First-principles data

Crystal  Case  Functional  Remark  Result
amorphous In-Ga-Zn oxide (In:Ga:Zn = 1:1:2)  Ga atom (bonded to 4 O and 1 H; to 4 O without the defect; 1.78 Å from the defect) at an O vacancy with one H 3.1 Å away (charge -1; as H on metal; the missing O was bonded to 2 Ga and 1 Zn; the metals nearest to the vacant site are In at 1.8 Å, Zn at 2.1 Å, Ga at 2.7 Å, In at 3.0 Å and Ga at 3.1 Å)  LAK on r2SCAN geometries  such values missed their lab check; a learned potential made the glass; it may ionize in a larger cell; metals trap two of the electrons, and in HSE06 such forms are almost never as stable as charge +1  quadrupole coupling C_Q of ⁷¹Ga 22.5 MHz
amorphous gallium-zinc oxide (2:1 Ga:Zn)  Ga atom (bonded to 5 O; to 4 O without the defect; 3.40 Å from the defect) at an O vacancy (charge +2; the missing O was bonded to 2 Ga and 1 Zn; nearest metals Zn at 2.2 Å, Ga at 2.9 Å, Ga at 3.4 Å, Ga at 3.4 Å and Zn at 3.4 Å)  r2SCAN  such values missed their lab check; a learned potential made the glass; includes a lasting rearrangement of the glass; the sign means little, as η is near 1  quadrupole coupling C_Q of ⁷¹Ga -8.5 MHz; field-gradient asymmetry η 0.90
amorphous Ga-Zn oxide (Ga:Zn = 5:1)  Ga atom (bonded to 4 O; to 5 O without the defect; 3.11 Å from the defect) at an O vacancy with one H 2.8 Å away (charge -1; as H on metal; the missing O was bonded to 3 Ga; the metals nearest to the vacant site are Ga at 1.5 Å, Ga at 1.6 Å, Ga at 2.3 Å, Ga at 2.9 Å and Ga at 3.1 Å)  HSE06 on r2SCAN geometries  such values missed their lab check; a learned potential made the glass; metals trap two of the electrons  quadrupole coupling C_Q of ⁷¹Ga -21.3 MHz
amorphous form of Ga2O3  Ga atom (bonded to 4 O; 3.53 Å from the defect) (the lower in coupling of 2 such) at an O vacancy (charge +2; the missing O was bonded to 4 Ga; nearest metals Ga at 2.1 Å, Ga at 2.1 Å, Ga at 2.3 Å, Ga at 2.4 Å and Ga at 3.1 Å)  LAK on r2SCAN geometries  such values missed their lab check; a learned potential made the glass  quadrupole coupling C_Q of ⁷¹Ga -16.5 MHz
amorphous indium-gallium oxide (3:1 In:Ga)  Ga atom (bonded to 6 O at 1.93 to 2.15 Å), defect-free, melt-quenched sample 5  LAK on r2SCAN geometries  such values missed their lab check; a learned potential made the glass  quadrupole coupling C_Q of ⁷¹Ga 9.8 MHz
amorphous InGaZnO_x (In/Ga/Zn molar ratio 1/2/1)  Ga atom (bonded to 4 O; to 5 O without the defect; 2.30 Å from the defect) at an O vacancy (charge +2; the missing O was bonded to 2 Ga and 1 Zn; nearest metals Zn at 2.1 Å, Ga at 2.3 Å, Ga at 2.9 Å, Ga at 3.0 Å and Zn at 3.7 Å)  LAK on r2SCAN geometries  such values missed their lab check; a learned potential made the glass  quadrupole coupling C_Q of ⁷¹Ga 19.9 MHz
amorphous gallium-zinc oxide (1:1 Ga:Zn)  Ga atom (bonded to 4 O; 1.73 Å from the defect) at an O vacancy (charge +2; the missing O was bonded to 2 Ga and 1 Zn; nearest metals Ga at 1.7 Å, Ga at 2.0 Å, Zn at 2.3 Å, Ga at 2.6 Å and Ga at 2.7 Å)  LAK on r2SCAN geometries  such values missed their lab check; a learned potential made the glass  quadrupole coupling C_Q of ⁷¹Ga 16.5 MHz
amorphous In-Ga-Zn oxide (In:Ga:Zn = 2:3:1)  Ga atom (bonded to 4 O; 3.43 Å from the defect) at interstitial H (charge +1; as a hydroxyl; nearest metals Ga at 2.4 Å, Ga at 2.7 Å, Ga at 2.7 Å, Ga at 3.4 Å and In at 3.5 Å)  r2SCAN  such values missed their lab check; a learned potential made the glass  quadrupole coupling C_Q of ⁷¹Ga 24.8 MHz; field-gradient asymmetry η 0.31